Computed values

crystal; system; method; remark; log10 of the reaction probability per collision (250 °C)
clean TiN(100) surface; "reaction Mo(CO)6 → Mo(CO)5* + CO* at a full inhibitor layer of 1-hexyne (bound by BuCCH → C6H9* + ½ H2; 5.6 per nm²), 1.78 nm² cell, gas at 10 Pa"; transition-state theory on optB88-vdW//r²SCAN+rVV10; "not checked against measurements; from a constrained structure, not a true saddle; the inhibitors move aside, over an unknown barrier; with estimated vibrations"; -43.0